{"compound": "PtZrS4", "space_group": "P2/m", "system": "(100) biaxial strain, ε = +0.75%", "method": "r2SCAN+D3(BJ)", "hole effective mass (harmonic mean over directions) [mₑ]": 0.655, "strain-induced change in total energy [meV/atom]": 0.996, "average in-plane stress (σxx + σyy)/2 (tensile > 0) [GPa]": 1.095}
{"compound": "Al4TeSeS2", "space_group": "P3m1", "method": "rVV10", "hole effective mass (harmonic mean over directions) [mₑ]": 0.313, "GH [GPa]": 17.70, "VRH Young's modulus [GPa]": 44.81, "c11 [GPa]": 90.76, "c12 [GPa]": 25.73}
{"compound": "Mg4CaBaP4", "space_group": "P2/m", "method": "PBEsol", "hole effective mass (harmonic mean over directions) [mₑ]": 0.343}
{"compound": "Nb2Pd3Se8", "space_group": "Pbam", "system": "at 1.5 GPa", "method": "PBE", "remark": "doubtful", "hole effective mass (harmonic mean over directions) [mₑ]": 0.646}
{"compound": "Y2ScGaN4", "space_group": "P2/m", "method": "PBE", "hole effective mass (harmonic mean over directions) [mₑ]": 0.349}
{"compound": "AlB2N3", "space_group": "Cmc21", "system": "at 16 GPa", "method": "GLLB-SC", "remark": "doubtful", "hole effective mass (harmonic mean over directions) [mₑ]": 1.012}
{"compound": "sodium metaantimonate", "space_group": "Cmcm", "method": "r2SCAN", "remark": "doubtful", "hole effective mass (harmonic mean over directions) [mₑ]": 1.429}
{"compound": "chromatite (calcium chromate(VI))", "system": "(001) biaxial strain, ε = -1.5%", "method": "PBE", "hole effective mass (harmonic mean over directions) [mₑ]": 4.578, "strain-induced change in total energy [meV/atom]": 2.944, "average in-plane stress (σxx + σyy)/2 (tensile > 0) [GPa]": -2.002}
{"compound": "InI", "space_group": "Cmcm", "method": "r2SCAN", "hole effective mass (harmonic mean over directions) [mₑ]": 0.272}
{"compound": "orthorhombic magnesium germanium nitride", "space_group": "Pna21", "system": "(001) biaxial strain, ε = +3%", "method": "PBEsol", "hole effective mass (harmonic mean over directions) [mₑ]": 0.524, "strain-induced change in total energy [meV/atom]": 20.07, "average in-plane stress (σxx + σyy)/2 (tensile > 0) [GPa]": 8.806}
{"compound": "Cd4SSe2Te", "space_group": "Pm", "method": "PBE", "remark": "doubtful: the gap is so narrow that the bands may be inverted", "hole effective mass (harmonic mean over directions) [mₑ]": 0.134}
{"compound": "3C-carborundum", "system": "(001) biaxial strain, ε = +1%", "method": "PBEsol", "hole effective mass (harmonic mean over directions) [mₑ]": 0.536, "strain-induced change in total energy [meV/atom]": 2.684, "average in-plane stress (σxx + σyy)/2 (tensile > 0) [GPa]": 4.153, "experiment": "unstrained SiC (3C, F-43m): hole mass 0.45 m_e"}
{"compound": "manganous sulfide", "space_group": "R-3m", "system": "(0001) biaxial strain, ε = +2.4%", "method": "PBEsol", "hole effective mass (harmonic mean over directions) [mₑ]": 0.233, "maximum local spin moment [μB]": 3.977, "strain-induced change in total energy [meV/atom]": 7.201, "average in-plane stress (σxx + σyy)/2 (tensile > 0) [GPa]": 3.268, "experiment": "unstrained MnS (α, Fm-3m): ordered moment 5 μB (for Mn, 4.2 K)"}
{"compound": "Pb4S3Se", "space_group": "P2/c", "method": "RPBE", "remark": "doubtful", "hole effective mass (harmonic mean over directions) [mₑ]": 0.139}
{"compound": "In4TeSeS2", "space_group": "P3m1", "method": "r2SCAN+D3(BJ)", "hole effective mass (harmonic mean over directions) [mₑ]": 0.342}
{"compound": "NbTaRb2O6", "space_group": "Pmm2", "system": "at 10 GPa", "method": "r2SCAN", "remark": "doubtful", "hole effective mass (harmonic mean over directions) [mₑ]": 1.401}
{"compound": "MgZnGe2O6", "space_group": "R3", "method": "PBE+D3(BJ)", "remark": "doubtful", "hole effective mass (harmonic mean over directions) [mₑ]": 2.529}
{"compound": "diamond (carbon)", "system": "(001) biaxial strain, ε = -1.5%", "method": "PBE+D4", "hole effective mass (harmonic mean over directions) [mₑ]": 0.337, "strain-induced change in total energy [meV/atom]": 9.521, "average in-plane stress (σxx + σyy)/2 (tensile > 0) [GPa]": -18.52, "experiment": "unstrained C (diamond, Fd-3m): hole mass 0.75 m_e (Hall effective mass)"}
{"compound": "In2Al3N5", "space_group": "R3m", "system": "+2% biaxial strain in the (0001) plane, other dimensions held", "method": "LDA", "hole effective mass (harmonic mean over directions) [mₑ]": 0.497}
{"compound": "GeY2Sb2Te7", "space_group": "P3m1", "system": "constrained to the GeBi2Sb2Te7 lattice", "method": "LDA", "hole effective mass (harmonic mean over directions) [mₑ]": 0.375}
{"compound": "MgCdZn2S4", "space_group": "P3m1", "system": "-2% uniaxial strain along [0001]", "method": "PBE", "hole effective mass (harmonic mean over directions) [mₑ]": 0.527, "strain-induced change in total energy [meV/atom]": 2.635, "uniaxial normal stress (compression negative) [GPa]": -1.792}
{"compound": "Al3As2Sb", "space_group": "P3m1", "method": "PBE", "hole effective mass (harmonic mean over directions) [mₑ]": 0.217, "GH [GPa]": 34.98, "VRH Young's modulus [GPa]": 87.73, "c11 [GPa]": 111.2, "c12 [GPa]": 35.32}
{"compound": "Ga6TeSe2S3", "system": "sheet", "method": "LDA", "hole effective mass (harmonic mean over directions) [mₑ]": 2.560}
{"compound": "AlIn2N3", "space_group": "Cmc21", "system": "(100) biaxial strain, ε = -0.8%", "method": "revPBE+D3(BJ)", "hole effective mass (harmonic mean over directions) [mₑ]": 0.384, "strain-induced change in total energy [meV/atom]": 1.396, "average in-plane stress (σxx + σyy)/2 (tensile > 0) [GPa]": -2.016}